First-principles data

According to DFT (PBEsol), the point defect Ge_In in InZnScO4 (R3m) (1 in 4) has a unit-cell edge length a of 3.383 angstrom, a unit cell dimension c of 26.36 angstrom, a mean distance between the dopant and its 6 nearest neighbours of 2.008 angstrom and a ΔV/V (per-atom volumes) of -1.267 %.
At the PBEsol+D3(BJ) level, the layered hexagonal aluminum nitride(10-10) surface (8.6 Å film) (remark: doubtful: it includes the strain energy of another functional's geometry) shows a γ_surf of 2.46 J m-2.
According to DFT (PBE), the Cd5S3Te2(100) surface (I-4m2) (4.4 Å film) has an electron affinity (EA) of 3.86 eV.
At the r²SCAN+D3(BJ)-ATM level, TiGeSi2N4O2 (P1) (remark: doubtful) shows a hole conductivity effective mass (directional harmonic mean) of 3.249 m_0.
At the DFT (PBE) level, Zn2PdTi (P4/mmm) shows a DOS near E_F (about ±0.4 eV) of 0.756 states/eV per atom.
According to PBE+D3(BJ), the B3 aluminum antimonide(110) surface (19.5 Å film) has an ionization potential of 4.79 eV. In experiments on the (110) surface of AlSb (F-43m), the ionisation energy is 5.15 eV (single crystal, (110) face, photoelectric threshold).
According to DFT (PBEsol), the Al4CoRu(11-20) surface (R-3m) (6.1 Å film) has a work function Φ of 4.47 eV.
At the WC level, Pb3Zr2TiO9 (P3m1) (remark: doubtful: it includes the strain energy of another functional's geometry) shows a formation energy from the elements of -2.48 eV per atom.